Crystal, Symmetry, Theory, Cell volume per atom [Å3/atom]
BePb2S2Se, "P3m1, no. 156", DFT (PBEsol), 22.9